When orthorhombic Mg6SiGe2 (Immm, orthorhombic) is calculated with PBE+D3(BJ), the bulk modulus is 61 GPa.